Sn2HfGeN4 (Cm) was studied in PW91, where its calculated widest gap near the Fermi level equals 1.214 eV and its calculated gap between filled and empty levels equals 1.214 eV.
A neutral Pt vacancy in Ti2VPt (Fm-3m) (32-atom cell) was studied in GGA-PBEsol, where its mean outward shift of the defect site's first shell of neighbours equals -0.148 Å and its largest shift of a host atom equals 0.148 Å.
Within GFN1-xTB (tight binding), Al5GaAs6 (P31m) is found to have a volume of 22.0 Å³/atom.
A (11-20)-oriented surface of ordered In0.5Ga0.25Al0.25P (P3m1) (10.1 Å thick layer) was studied in LDA, where its ionization potential equals 5.53 eV.